First-principles data

| crystal | space group | case | theory | remark | equilibrium activation energy of diffusion by Al vacancies, from its most stable site (Au-rich) [eV] | equilibrium activation energy of diffusion by Al vacancies, from its most stable site (Al-rich) [eV] |
|---|---|---|---|---|---|---|
| purple gold (AuAl2) | Fm-3m | dissolved In, chemical-potential range limited by precipitation of the pure elements or by vacancies forming spontaneously, without other compounds as competing phases | r²SCAN | this method missed its lab check | 2.09 | 2.82 |